MgPdPtSi (Pmmm)
functional: mBEEF
heat of formation: -0.70 eV atom⁻¹

Al2Pt5Y (I4/mmm)
functional: PBEsol
heat of formation: -1.07 eV atom⁻¹

NiCo3 (Pmmm)
functional: r²SCAN+rVV10
remark: doubtful: it includes the strain energy of another functional's geometry
heat of formation: -0.01 eV atom⁻¹

Na2PbZnF6 (Fm-3m)
functional: PET-MAD-S 1.6+D3(BJ) (machine-learned potential)
heat of formation: -2.54 eV atom⁻¹

Ag2O5Sc2Se2Sr3 (I4/mmm)
functional: LDA
remark: doubtful: it includes the strain energy of another functional's geometry
heat of formation: -2.65 eV atom⁻¹

TaNb3C4 (Pm-3m)
functional: SevenNet-0 (machine-learned potential)
heat of formation: -0.56 eV atom⁻¹

NRuV3 (Pm-3m)
functional: r2SCAN
heat of formation: -0.64 eV atom⁻¹

CHf3N4Ti2 (P-6m2)
functional: MS-PBEl
heat of formation: -1.06 eV atom⁻¹

CoIn3Ni2 (Cmmm)
functional: r2SCAN
heat of formation: -0.09 eV atom⁻¹

aluminum thiophosphate (I222)
functional: MS-PBEl
remark: doubtful: it includes the strain energy of another functional's geometry
heat of formation: -0.61 eV atom⁻¹

sodium cyanide (Pnma)
functional: r2SCAN
heat of formation: -0.28 eV atom⁻¹
lab value: NaCN (Fm-3m): formation enthalpy -87.5 kJ/mol (298 K)

AsCa2SbZn (Cmc21)
functional: SevenNet-0 (machine-learned potential)
heat of formation: -0.89 eV atom⁻¹

Be3MgSe3Te (Pmm2)
functional: LDA
heat of formation: -0.75 eV atom⁻¹

As3Ga5InP3 (P3m1)
functional: r2SCAN
heat of formation: -0.44 eV atom⁻¹

Cd3SeTe3Zn (R3m)
functional: SevenNet-0 (machine-learned potential)
heat of formation: -0.49 eV atom⁻¹

HfMg5 (Cmmm)
functional: HSE06
heat of formation: 0.13 eV atom⁻¹

tungsten triselenide (Pbcm)
functional: AM05
remark: doubtful: it includes the strain energy of another functional's geometry
heat of formation: 0.15 eV atom⁻¹

Ir2LaZr2 (I4/mmm)
functional: WC
heat of formation: -0.74 eV atom⁻¹

Zr3Ti3SiAs2 (P-62m)
functional: AM05
remark: doubtful: it includes the strain energy of another functional's geometry
heat of formation: -1.03 eV atom⁻¹

Mn2FeOsSi8 (I4/mmm)
functional: PBEsol
heat of formation: -0.40 eV atom⁻¹

AlB2Fe2 MAB phase
functional: r²SCAN+rVV10
remark: doubtful: it includes the strain energy of another functional's geometry
heat of formation: -0.33 eV atom⁻¹

HfMoRhZr (P4mm)
functional: HSE06
heat of formation: -0.55 eV atom⁻¹

AlCuHg2Se4 (I-4)
functional: r2SCAN
heat of formation: -0.51 eV atom⁻¹

Ca4F5H3 (P-43m)
functional: r2SCAN
heat of formation: -2.90 eV atom⁻¹